Y8NiAl7O24 in No. 2 was studied in r²SCAN0, where its formation energy from the elements equals -3.57 eV atom⁻¹.
Within band alignment in G0W0 (on r²SCAN's bands), a (1 5 1) slab of KBi5Nb4O18 in No. 8 (remark: from the mean of two unlike faces) is found to have a G0W0 ionization potential of 7.57 eV and an E_vac − E_CBM (G_0W_0) of 3.33 eV.
Within DFT (r2SCAN), Ba2P2S6 in No. 14 is found to have a formation energy from the elements of -1.39 eV atom⁻¹.
Within DFT (r2SCAN), interstitial Sc (Sc(i)) in SrNb4O6 in No. 123 (remark: with one Nb atom pushed out of its site) is found to have an effective volume of one added scandium atom of 9.3 Å3.
Within DFT (r2SCAN), ZrNi2Si2 in I4/mmm is found to have a net magnetic moment μ of 0.00 Bohr magnetons per atom.
ordered In0.5Ga0.5AlO3 in No. 15 was studied in DFT (r2SCAN), where its formation energy from the elements equals -2.54 eV atom⁻¹.
Within DFT (r2SCAN), the (510) surface of Hf5N2 in C2/c (remark: on (510), O next to Hf, H to N) is found to have a DFT-r2SCAN energy of side-by-side H2O dissociation products of -2.19 eV.
Pd3Ag2S in No. 213 was studied in DFT (r2SCAN), where its shear modulus G equals 23 GPa and its E equals 65 GPa.
Within DFT (r2SCAN), the (103) surface of Ba2Zn4Sn3Si in P4mm is found to have an adsorption energy of the undissociated CH4 molecule with the r²SCAN meta-GGA of -0.15 eV.
Within r²SCAN+rVV10, a (1 2 1) slab of olivine-type Ca2SiS4 is found to have a VBM depth below vacuum of 5.58 eV.
A (0 1 0) slab of Zr3GaC in No. 63 was studied in DFT (PBEsol), where its E_vac − EF equals 3.93 eV.
Within r²SCAN+U+rVV10, WMo2O6 in No. 136 is found to have a formation energy from the elements of -2.12 eV atom⁻¹.